[r2SCAN] TaH2 (space group Fm-3m), (111) surface, ending in H over Ta: specific surface energy = 1.1 J/m^2